Computed values

crystal  space group  case  theory  result
Sr-Ag-Cu compound SrAgCu2  R3m  (11-20) facet, 8.6 Å slab  DFT-PBEsol  density of states N(E) averaged over approximately E_F ± 0.2 eV 0.439 states/eV per atom
Pt2Ni  I4/mmm  (001) surface, 11.0 Å film  DFT-r2SCAN  density of states N(E) averaged over approximately E_F ± 0.2 eV 0.903 states/eV per atom; DOS spin polarization near E_F -57.41 %; largest atomic spin magnetic moment 1.115 μB; atomic orbital magnetic moment (most magnetic element) 0.029 μB